{"formula": "Co₃FeZr₂", "sg": "R3̄m", "xc": "DFT (PBE)", "theoretical band gap Eg [eV]": 0.0}